Calculated properties

According to r2SCAN on HSE06 geometries, a substitutional O impurity complexed with a C vacancy (O_C–V_C) in C (Fd-3m) (charge +1, spin 1/2, about Cs symmetry, nucleus: C with 4 C at 1.54 to 1.56 Å, 4.4 Å from the atom with the most spin) (remark: may be spin-contaminated; in a test radical the isotropic part was over 25% off the all-electron value) has an A_iso(¹³C) of -22.5 MHz and a dipolar part of the ¹³C hyperfine interaction, (A∥ − A_iso)/2 of -3.62 MHz.